Calculated properties

Nb2Cr2C3 (C2/m, monoclinic) by r2SCAN meta-GGA => mean atomic volume 11.1 Å³ per atom
HgCd2S3 (Imm2, orthorhombic) by r2SCAN meta-GGA => mean atomic volume 25.6 Å³ per atom